crystal  symmetry  system  method  result
In8P3As2Sb3  P3m1  -  PBE  density 5.137 g/cm³; mean distance to the nearest neighbour 2.674 Å; lattice constant a 4.423 Å; lattice constant c 29.13 Å; mean distance from the In site to its 4 nearest neighbours 2.719 Å
WMoTe4  P-6m2  -  rVV10  elastic constant C33 50.24 GPa; elastic constant C44 16.74 GPa; Poisson's ratio (Hill average) 0.222
NiIn2SnO6  P-6m2  -  r²SCAN  density of states within about 0.2 eV of the Fermi level 0.131 states/eV per atom
In5Ga3Se8  P3m1  +2.4% shear strain between [0001] and [1-100]  HSE06@PBE  calculated band gap 1.0 eV